Calculated properties

gaseous Pt(acac), name: (acetylacetonato)platinum by G0W0@ωB97X-D3(BJ)//ωB97X-D3(BJ) (remark: not checked against measurements) → electron binding energy of occupied level 13, numbered downward from the highest with degenerate levels taken together 11.7 eV, electron binding energy of occupied level 14, numbered downward from the highest with degenerate levels taken together 12.8 eV, electron binding energy of occupied level 15, numbered downward from the highest with degenerate levels taken together 13.2 eV, electron binding energy of occupied level 16, numbered downward from the highest with degenerate levels taken together 13.9 eV, electron binding energy of occupied level 17, numbered downward from the highest with degenerate levels taken together 14.0 eV, electron binding energy of occupied level 18, numbered downward from the highest with degenerate levels taken together 14.4 eV
gaseous Mo(cod), name: (1,5-cyclooctadiene)molybdenum by G0W0@ωB97X-D3(BJ)//ωB97X-D3(BJ) (remark: not checked against measurements) → electron binding energy of occupied level 13, numbered downward from the highest with degenerate levels taken together 14.0 eV, electron binding energy of occupied level 14, numbered downward from the highest with degenerate levels taken together 14.4 eV, electron binding energy of occupied level 15, numbered downward from the highest with degenerate levels taken together 14.9 eV, electron binding energy of occupied level 16, numbered downward from the highest with degenerate levels taken together 15.8 eV, electron binding energy of occupied level 17, numbered downward from the highest with degenerate levels taken together 16.4 eV, electron binding energy of occupied level 18, numbered downward from the highest with degenerate levels taken together 17.4 eV
gaseous Co(NMe2)2, name: bis(dimethylamido)cobalt by G0W0@ωB97X-D3(BJ)//ωB97X-D3(BJ) (remark: not checked against measurements) → electron binding energy of occupied level 13, numbered downward from the highest with degenerate levels taken together 12.8 eV, electron binding energy of occupied level 14, numbered downward from the highest with degenerate levels taken together 12.8 eV, electron binding energy of occupied level 15, numbered downward from the highest with degenerate levels taken together 13.0 eV, electron binding energy of occupied level 16, numbered downward from the highest with degenerate levels taken together 13.4 eV, electron binding energy of occupied level 17, numbered downward from the highest with degenerate levels taken together 13.5 eV, electron binding energy of occupied level 18, numbered downward from the highest with degenerate levels taken together 14.7 eV
gaseous Ti(NMe2)3(OSiH3), name: tris(dimethylamido)(siloxo)titanium by G0W0@ωB97X-D3(BJ)//ωB97X-D3(BJ) (remark: not checked against measurements) → electron binding energy of occupied level 13, numbered downward from the highest with degenerate levels taken together 17.4 eV, electron binding energy of occupied level 14, numbered downward from the highest with degenerate levels taken together 19.7 eV, electron binding energy of occupied level 15, numbered downward from the highest with degenerate levels taken together 22.7 eV, electron binding energy of occupied level 16, numbered downward from the highest with degenerate levels taken together 27.0 eV, electron binding energy of occupied level 17, numbered downward from the highest with degenerate levels taken together 28.7 eV
gaseous SeMe(NEt2), name: (diethylamido)(methyl)selenium by G0W0@ωB97X-D3(BJ)//ωB97X-D3(BJ) → electron binding energy of occupied level 13, numbered downward from the highest with degenerate levels taken together 16.3 eV, electron binding energy of occupied level 14, numbered downward from the highest with degenerate levels taken together 18.4 eV
gaseous InCl2(OH2), name: aquadichloroindium by G0W0@ωB97X-D3(BJ)//ωB97X-D3(BJ) (remark: not checked against measurements) → electron binding energy of occupied level 13, numbered downward from the highest with degenerate levels taken together 24.2 eV, electron binding energy of occupied level 14, numbered downward from the highest with degenerate levels taken together 25.4 eV, electron binding energy of occupied level 15, numbered downward from the highest with degenerate levels taken together 25.4 eV, electron binding energy of occupied level 16, numbered downward from the highest with degenerate levels taken together 25.4 eV, electron binding energy of occupied level 17, numbered downward from the highest with degenerate levels taken together 34.1 eV
gaseous ReF6, name: rhenium hexafluoride by G0W0@ωB97X-D3(BJ)//ωB97X-D3(BJ) (remark: not checked against measurements) → electron binding energy of occupied level 13, numbered downward from the highest with degenerate levels taken together 38.2 eV
gaseous SiCl3(NMe2), name: trichloro(dimethylamino)silane by G0W0@ωB97X-D3(BJ)//ωB97X-D3(BJ) → electron binding energy of occupied level 13, numbered downward from the highest with degenerate levels taken together 16.3 eV, electron binding energy of occupied level 14, numbered downward from the highest with degenerate levels taken together 17.9 eV
gaseous Ni(CO)3(SMe2), name: tricarbonyl(dimethyl sulfide)nickel by G0W0@ωB97X-D3(BJ)//ωB97X-D3(BJ) (remark: not checked against measurements) → electron binding energy of occupied level 13, numbered downward from the highest with degenerate levels taken together 15.7 eV, electron binding energy of occupied level 14, numbered downward from the highest with degenerate levels taken together 15.9 eV, electron binding energy of occupied level 15, numbered downward from the highest with degenerate levels taken together 16.2 eV, electron binding energy of occupied level 16, numbered downward from the highest with degenerate levels taken together 18.6 eV, electron binding energy of occupied level 17, numbered downward from the highest with degenerate levels taken together 18.8 eV, electron binding energy of occupied level 18, numbered downward from the highest with degenerate levels taken together 20.3 eV
gaseous Rh(MeCp)(C2H4)2, name: bis(ethylene)(methylcyclopentadienyl)rhodium by G0W0@ωB97X-D3(BJ)//ωB97X-D3(BJ) (remark: not checked against measurements) → electron binding energy of occupied level 13, numbered downward from the highest with degenerate levels taken together 13.1 eV, electron binding energy of occupied level 14, numbered downward from the highest with degenerate levels taken together 13.5 eV, electron binding energy of occupied level 15, numbered downward from the highest with degenerate levels taken together 13.9 eV, electron binding energy of occupied level 16, numbered downward from the highest with degenerate levels taken together 14.3 eV, electron binding energy of occupied level 17, numbered downward from the highest with degenerate levels taken together 14.5 eV, electron binding energy of occupied level 18, numbered downward from the highest with degenerate levels taken together 14.5 eV
gaseous Ti(SiCl3)Cl3, name: trichloro(trichlorosilyl)titanium by G0W0@ωB97X-D3(BJ)//ωB97X-D3(BJ) (remark: not checked against measurements) → electron binding energy of occupied level 13, numbered downward from the highest with degenerate levels taken together 26.5 eV
gaseous TeO(OH), name: hydroxooxotellurium by G0W0@ωB97X-D3(BJ)//ωB97X-D3(BJ) (remark: not checked against measurements) → electron binding energy of occupied level 13, numbered downward from the highest with degenerate levels taken together 20.5 eV, electron binding energy of occupied level 14, numbered downward from the highest with degenerate levels taken together 28.3 eV, electron binding energy of occupied level 15, numbered downward from the highest with degenerate levels taken together 29.0 eV, electron binding energy of occupied level 16, numbered downward from the highest with degenerate levels taken together 31.5 eV